DFT results

formula  case  theory  remark  ¹⁷O quadrupole coupling constant (C_Q) [MHz]
am-InGaZnO4  O atom (bonded to 2 In and 2 Zn; 2.83 Å from the defect) at an O vacancy (charge 0; the missing O was bonded to 1 In, 1 Ga and 2 Zn; nearest metals Ga at 1.8 Å, In at 2.3 Å, Zn at 2.5 Å, Zn at 2.5 Å and Zn at 3.2 Å)  LAK on r2SCAN geometries  such values missed their lab check; a learned potential made the glass  -0.93